Calculated properties

Q: What does PBEsol ΔSCF on r2SCAN+rVV10 geometries give for a surface Ti atom (bonded to H and 8 Si, and to C and Al of the adsorbate; 0.1 Å above the adsorbate-free surface's top heavy atom) beside intact adsorbed AlMe3 on pristine (001) facet of C54-type TiSi₂ (surface coverage 0.64 nm⁻²) (remark: its lab check passed, but had no case like this; the thin slab distorts; the surface is metastable, as it has a lower form; a bond of the surface opens)?
A: The Ti 2p3/2 relative binding energy (substrate line set to zero) is 0.64 eV.

Task: estimate the r2SCAN ΔSCF on r2SCAN+rVV10 geometries result for a surface Ti atom (bonded to 3 O, and to 3 O of the adsorbate; 0.9 Å above the adsorbate-free surface's top heavy atom) beside intact adsorbed O3 on TiN(111) slab capped by a complete O plane in place of the next N plane, with one O–H bond per three capping O atoms (surface coverage 1.08 nm⁻²) (remark: its lab check passed, but had no case like this; an idealized termination; at best metastable, as a reacted form is lower; a bond of the surface opens).
Answer: Ti 2p3/2 relative binding energy (substrate line set to zero) 1.46 eV, Ti 2p3/2 initial-state shift vs. the substrate line 1.21 eV and ΔBE_final(Ti 2p3/2) vs. substrate peak 0.25 eV